PBEsol run on AuBiTe, (001) surface slab, ~10 Å thick, indexed on the ordered crystal's axes, outermost Bi replaced by In finished: workfunction = 4.6 eV
r2SCAN run on RhTeS2 in R-3m, (11-20) surface, 8.8 Å film finished: workfunction = 4.9 eV
optB88-vdW run on CuHfP2(101) surface in P4/nmm, tetragonal, 9.9 Å thick finished: workfunction = 5.2 eV
rSCAN run on alpha-hafnium metal(0001) surface, 12.5 Å thick finished: workfunction = 4.6 eV [lab value: Hf (P63/mmc): work function = 3.53 eV (Richardson plot, bulk metal, thermionic emission)]
r2SCAN run on NiTa2Se6, two-dimensional structure finished: workfunction = 5.2 eV
r2SCAN+SOC run on SrLa2(110) surface in I4/mmm, tetragonal, 5.3 Å thick finished: workfunction = 2.6 eV
HSE06 run on Au3Ga2Al in Pmmn, (001) surface, 5.2 Å film (remark: doubtful) finished: workfunction = 4.4 eV
r2SCAN run on V8Co in I4/mmm, (110) surface, 12.3 Å film finished: workfunction = 4.9 eV
PBEsol run on YPd2Ga, (100) film, about 7 Å thick, with Al for the outermost Ga finished: workfunction = 4.4 eV
vdW-DF3-opt1 run on Ca3PtAl3Sn2(10-10) surface in P-62m, hexagonal, 6.3 Å thick finished: workfunction = 3.7 eV
optB88-vdW run on Ta3Al(001) surface in Cmcm, orthorhombic, 7.0 Å thick finished: workfunction = 5.0 eV
HSE06 run on Ta8Cr(110) surface in I4/mmm, tetragonal, 20.6 Å thick finished: workfunction = 5.0 eV
PBEsol run on PuIn in P4/mmm, (110) surface, 11.0 Å film finished: workfunction = 3.7 eV
HSE06 run on AuCu3-type YbTl3(111) surface, 10.9 Å thick (remark: doubtful) finished: workfunction = 3.6 eV
vdW-DF-cx run on CaCu4Zn4(100) surface in I4/m, tetragonal, 8.2 Å thick (remark: doubtful: the cells may differ in a second way, such as a distortion that only some of them made, so their differences needn't come from the stated change) finished: workfunction = 3.1 eV
PBEsol run on InBi (indium monobismuthide) in P4/nmm, tetragonal, (100) surface plane, 9.8 Å thick finished: workfunction = 4.0 eV
HSE06 run on Ba3Pd2Cu2(010) surface in C2/m, monoclinic, 4.4 Å thick finished: workfunction = 2.1 eV
PBEsol run on AuNiBi2 in P-3m1, (10-10) surface, 3.8 Å film (remark: doubtful) finished: workfunction = 4.2 eV
r2SCAN run on TaMoB(001) surface in Cmcm, orthorhombic, 4.7 Å thick finished: workfunction = 4.0 eV
PBEsol run on MgTiNi in P4/nmm, (100) surface, 7.5 Å film finished: workfunction = 3.8 eV
r2SCAN run on Rb2PdPtO4(010) surface in Amm2, orthorhombic, 9.7 Å thick finished: workfunction = 3.6 eV
r2SCAN+D3(BJ) run on Ti6Sn2O in Fm-3m, (111) surface, 14.3 Å film finished: workfunction = 4.3 eV
HSE06 run on Sc4ZrRh5(110) surface in P4/mmm, tetragonal, 9.0 Å thick finished: workfunction = 4.0 eV
HISS+SOC run on TaMoAs2 in P-3m1, (10-10) surface, 11.5 Å film finished: workfunction = 4.8 eV